First-principles data

r²SCAN gives orthorhombic calcium tellurate (CaTeO$_4$) (Pbcn, no. 60) a mean phonon frequency (Ca) of 209 cm-1, a mean phonon frequency (Te) of 252 cm-1 and a mean phonon frequency (O) of 457 cm-1.
r²SCAN+U gives rhombohedral Fe$_3$H$_6$O$_{14}$S$_2$Tl (R$\bar{3}$m, no. 166) a mean phonon frequency (Tl) of 56 cm-1, a mean phonon frequency (Fe) of 245 cm-1, a mean phonon frequency (H) of 1656 cm-1, a mean phonon frequency (S) of 675 cm-1 and a mean phonon frequency (O) of 470 cm-1.
r²SCAN predicts that cubic Mg$_5$Pt$_{10}$Si$_{16}$ (F$\bar{4}$3m, no. 216) has a mean phonon frequency (Mg) of 204 cm-1, a mean phonon frequency (Pt) of 114 cm-1 and a mean phonon frequency (Si) of 315 cm-1.
r²SCAN+U gives rhombohedral CaFeO$_{12}$P$_3$Ti (R3c, no. 161) a mean phonon frequency (Ca) of 194 cm-1, a mean phonon frequency (Fe) of 261 cm-1, a mean phonon frequency (Ti) of 328 cm-1, a mean phonon frequency (P) of 646 cm-1 and a mean phonon frequency (O) of 502 cm-1.
r²SCAN+rVV10 predicts that hexagonal CrMoSe$_4$ (P$\bar{6}$m2, no. 187) has a mean phonon frequency (Cr) of 247 cm-1, a mean phonon frequency (Mo) of 232 cm-1 and a mean phonon frequency (Se) of 173 cm-1.
r²SCAN predicts that NaCl-type lutetium monosulfide has a mean phonon frequency (Lu) of 88 cm-1 and a mean phonon frequency (S) of 282 cm-1.
r²SCAN gives perovskite gadolinium orthogallate a mean phonon frequency (Gd) of 135 cm-1, a mean phonon frequency (Ga) of 239 cm-1 and a mean phonon frequency (O) of 425 cm-1.
r²SCAN gives monoclinic IrK$_3$LiO$_4$ (C2/c, no. 15) a mean phonon frequency (K) of 130 cm-1, a mean phonon frequency (Li) of 484 cm-1, a mean phonon frequency (Ir) of 148 cm-1 and a mean phonon frequency (O) of 386 cm-1.